First-principles data

Y2Zr3Al3 in Amm2, +2% (010) biaxial strain, out-of-plane dimension fixed | PBE | average distance from each atom to its closest neighbor: 3.008 Å | d_min(Al–first shell): 2.919 Å | longest Al bond length in the first coordination shell: 3.456 Å
ScGaN2 in C2/m, keeping the ScInN2 lattice | LDA | average distance from each atom to its closest neighbor: 2.182 Å | Ga-site bond length averaged over the 6 nearest neighbours: 2.244 Å
KNaBr2 in P-3m1, keeping the KAgBr2 lattice | r²SCAN | average distance from each atom to its closest neighbor: 3.030 Å | Na-site bond length averaged over the 6 nearest neighbours: 2.969 Å
GeSiAs2O in Cc, keeping the GeSiSb2O lattice | PBEsol | average distance from each atom to its closest neighbor: 2.003 Å | As-site bond length averaged over the 3 nearest neighbours: 2.464 Å
HfMoS4, 2D sheet, keeping the WMoS4 lattice | PBE | average distance from each atom to its closest neighbor: 2.427 Å | thickness between the outermost atoms: 3.336 Å | Hf-site bond length averaged over the 6 nearest neighbours: 2.495 Å
platinum diphosphide in Pa-3, keeping the PtAs2 lattice | PBEsol | average distance from each atom to its closest neighbor: 2.350 Å | P-site bond length averaged over the 4 nearest neighbours: 2.452 Å
Au2Ge in Fd-3m, keeping the Au2Pb lattice | PBE | average distance from each atom to its closest neighbor: 3.030 Å | Ge-site bond length averaged over the 16 nearest neighbours: 3.397 Å
MgZnSiO4 in Imma, +2.4% uniaxial strain along [010], other dimensions held | r²SCAN | average distance from each atom to its closest neighbor: 1.787 Å | d_min(Mg–first shell): 2.083 Å | longest Mg bond length in the first coordination shell: 2.091 Å